Computed values

Calculations on a neutral Cu-on-Te antisite in CuBiOTe [P4/nmm] (32-atom cell) with r2SCAN yield a density of states within about 0.4 eV of the Fermi energy of 0.176 states/eV per atom.